DFT results

compound	case	theory	remark	maximum zone-center phonon frequency (no LO-TO splitting) [cm-1]
InCl3	sheet	PBEsol	without LO-TO splitting	295
C (carbon)	free-standing 2D crystal	PET-OMAD-S (machine-learned potential)	without LO-TO splitting	1575